First-principles data

Al2NP [R3m], -0.8% uniaxial strain along [1-100] | r2SCAN+D3(BJ)-ATM | lowest optical phonon frequency at Γ (imaginary shown as negative) 160.2 cm⁻¹
In3PAs2 [I-4m2] | DFT-PBE | lowest optical phonon frequency at Γ (imaginary shown as negative) 49.86 cm⁻¹
TlGaF4 [I-4m2, #119] | DFT (LDA) | lowest optical phonon frequency at Γ (imaginary shown as negative) -43.96 cm⁻¹
ZrSe2 [Fm-3m, #225] | DFT-PBEsol | lowest optical phonon frequency at Γ (imaginary shown as negative) 127.9 cm⁻¹
Na2LiSbO4 [P-6m2, #187], (0001) plane strained biaxially by +1% | DFT-PBEsol | lowest optical phonon frequency at Γ (imaginary shown as negative) 98.98 cm⁻¹
BaReH9 [P63/mmc, #194] | DFT-PBE | lowest optical phonon frequency at Γ (imaginary shown as negative) 54.66 cm⁻¹ | ε∞ (isotropic average) 3.721
CsCl-type NiAl, uniaxial strain ∥ [111]: -1% | EAM (force field) | lowest optical phonon frequency at Γ (imaginary shown as negative) 321.1 cm⁻¹
In3Ga3N4As2 [Cm] | PET-OMat-S (machine-learned potential) | lowest optical phonon frequency at Γ (imaginary shown as negative) 36.61 cm⁻¹
Mg4SnSiO8 [F-43m, #216] | DFT-PBEsol | lowest optical phonon frequency at Γ (imaginary shown as negative) 161.3 cm⁻¹ | ε∞ (isotropic average) 3.449 | long-wavelength refractive index n∞ averaged over polarisation directions 1.857 | optical anisotropy Δn (ne − no) 0.000
Mg3SeTe2 [I-4m2, #119] | MACE-MPA-0 (machine-learned potential) | lowest optical phonon frequency at Γ (imaginary shown as negative) 48.24 cm⁻¹
In3GaSb2P2 [Cmm2], at 2 GPa | DFT-PBEsol | lowest optical phonon frequency at Γ (imaginary shown as negative) 40.83 cm⁻¹
WMo [P4/mmm, #123], constrained to the WRu lattice | RPBE | lowest optical phonon frequency at Γ (imaginary shown as negative) 141.8 cm⁻¹
Ni8GeSi7 [Pm, #6] | MACE-MPA-0 (machine-learned potential) | lowest optical phonon frequency at Γ (imaginary shown as negative) 116.4 cm⁻¹
PtTe2 [P-3m1], +1% biaxial strain in the (10-10) plane | rev-vdW-DF2 | lowest optical phonon frequency at Γ (imaginary shown as negative) 101.8 cm⁻¹
t-ZrO2, P = 7.5 GPa | DFT-PBEsol | lowest optical phonon frequency at Γ (imaginary shown as negative) 146.9 cm⁻¹
TaNbV4 [F-43m, #216] | SevenNet-0 (machine-learned potential) | lowest optical phonon frequency at Γ (imaginary shown as negative) 79.26 cm⁻¹
Ca2FeNbO6 [Amm2, #38] | PET-OMat-S (machine-learned potential) | lowest optical phonon frequency at Γ (imaginary shown as negative) -38.85 cm⁻¹
BaSrCl4 [P4/mmm, #123] | DFT (LDA) | lowest optical phonon frequency at Γ (imaginary shown as negative) 73.56 cm⁻¹
MgHgSeTe [R3m, #160] | DFT-PBE | lowest optical phonon frequency at Γ (imaginary shown as negative) 32.56 cm⁻¹
Sc3In2N5 [I4/mmm] | PET-OMat-S (machine-learned potential) | lowest optical phonon frequency at Γ (imaginary shown as negative) 102.8 cm⁻¹
NiZnSe2 [R-3m], -2.4% biaxial strain in the (0001) plane | DFT-PBEsol | lowest optical phonon frequency at Γ (imaginary shown as negative) 102.8 cm⁻¹
PbSnSTe [Pmmn, #59], uniaxial strain ∥ [001]: -1.2% | DFT-PBE | lowest optical phonon frequency at Γ (imaginary shown as negative) -57.18 cm⁻¹
Nb3VC2 [P3m1, #156], strained +3% in shear between [1-100] and [11-20] | DFT-PBE (remark: doubtful: the k-mesh, or the interpolation on it, may be too coarse) | lowest optical phonon frequency at Γ (imaginary shown as negative) 63.07 cm⁻¹
ZrTaNb4N6 [P3m1, #156] | PET-OMat-S (machine-learned potential) | lowest optical phonon frequency at Γ (imaginary shown as negative) 73.32 cm⁻¹